Q: What does HSE06 on r2SCAN geometries give for Ir_i in amorphous Si$_3$N$_4$ (charge -1, Fermi level at mid-gap, mean over cells' lowest sites) (remark: not checked against measurements; a learned potential made the glass; the guest binds to a flaw of the glass in some cells; the glass settled further in some cells)?
A: The solution energy relative to a free iridium atom is -4.75 eV.

Task: estimate the r²SCAN result for an In atom (bonded to 5 O; to 6 O without the defect; 2.28 Å from the defect) at an O vacancy (charge +2; the missing O was bonded to 3 In; nearest metals In at 2.3 Å, In at 2.5 Å, In at 2.6 Å, In at 2.6 Å and Ga at 3.5 Å) in amorphous In-Ga oxide (In:Ga = 3:1) (remark: not checked against measurements; a learned potential made the glass; without the cell's charged background, about 0.2 eV higher per unit of positive charge; with the core hole its sign may differ).
Answer: In 1s binding energy shift without final-state effects, relative to the In average in the defect-free film 0.19 eV and In 1s BE shift (initial state only, same atom, defective minus pristine) 0.32 eV

Q: What does r2SCAN-D4//ωB97X-D3(BJ) give for gaseous Nb(NtBu) (name: (tert-butylimido)niobium) (remark: the doublet is spin-contaminated, so the true gap may differ much)?
A: The electronic energy of the doublet relative to the quartet is 0.30 eV.

Task: estimate the r2SCAN with spin–orbit coupling + Boltzmann transport with a constant mean free path result for K2Ni12As7 (P-6) (r2SCAN structure) (remark: the same calculation in r2SCAN missed its lab check; the mean Hall coefficient's sign depends on the scattering that is assumed; so anisotropic that a polycrystal's value can lie far from the mean).
Answer: n$_H$(295 K) from the magnitude of the mean Hall coefficient 4.31 ×10²² cm⁻³ and ratio of Hall mobility to mean free path (in nm) at 295 K 0.692 cm2/V·s